First-principles data

formula & symmetry & system & theory & lattice constant a [Å] & lattice constant c [Å] & density [g/cm³] & mean distance to the nearest neighbour [Å] & shortest distance from W to its first shell of neighbours [Å] & longest distance from W to its first shell of neighbours [Å] \\
\hline
trigonal Mo$_{3}$W$_{2}$Nb$_{4}$ & P$\bar{3}$m1 & ε$_{biax}$ = -0.5% in the (0001) plane & r2SCAN & 4.520 & 8.438 & 11.42 & 2.744 & 2.720 & 2.850 \\